DFT results

- (001) MoSbOF₉ surface in P2₁/c, monoclinic, outermost layer a half-occupied layer of F, subsurface a half-occupied layer of F and O, from the bulk band edges: r²SCAN+rVV10 IP 10.6 eV
- Co₂Fe₀.₇₅V₀.₂₅Al in Fm3̄m, cubic, random mixed crystal: r²SCAN mixing enthalpy ΔH_mix 6.4 meV atom⁻¹, regular-solution coefficient of the mixing energy 0.137 eV per shared site, net spin magnetic moment per atom 1.06 μB per atom, density 7.24 g/cm³, excess volume relative to Vegard's law 0.2 %
- ScAsS3 in Pnma, Se on As's site: r²SCAN+rVV10 with HSE06 band edges zero-phonon line energy E_ZPL for capture of an electron by the defect with charge +1 1.00 eV, Franck–Condon relaxation energy on electron trapping by the +1 charge state 0.76 eV, average vibrational quantum for electron capture by a centre of charge +1 20 meV, lower limit of the Huang-Rhys parameter for electron capture at q = +1 37.3, classical nonradiative multiphonon (NMP) barrier for electron capture in charge state +1 0.02 eV
- beta-trilithium phosphate, N atom occupying an O lattice site, Wyckoff position 4b at (0.21, 0.69, 0.4): r²SCAN with HSE06 band edges FWHM at 300 K of the luminescence from electron capture by a centre of charge 0 0.89 eV
- (011̄) SrCaCo(PO₄)₂ surface in P1̄, triclinic, outermost layer 2 O, subsurface O: r²SCAN+U energy of occupied surface states above the valence band maximum 0.11 eV, directionally averaged tensile surface stress 1.0 N/m
- calcium tin selenide (Ca₂SnSe₃) in Immm, orthorhombic, (001) facet, outermost layer a half-occupied layer of SnSe, subsurface CaSe: r²SCAN+rVV10 displacement of surface tin atoms away from the middle of the slab -0.28 Å, displacement of surface selenium atoms away from the middle of the slab -0.12 Å
- gallium bismuth arsenide (Ga₈BiAs₇) in F4̄3m, cubic, As_Bi + Bi_As antisite pair, charge: 0: r²SCAN energy cost of swapping two nearby atoms -0.44 eV
- Ti-Sn compound Ti₆Sn₅ in P6₃/mmc, hexagonal, (101̄0) facet, outermost layer Ti, subsurface Sn and, on the other side, outermost layer 2 Sn, subsurface 2 Ti: r²SCAN γ_avg 1.45 J m⁻², mean tensile surface stress averaged over in-plane directions 1.6 N/m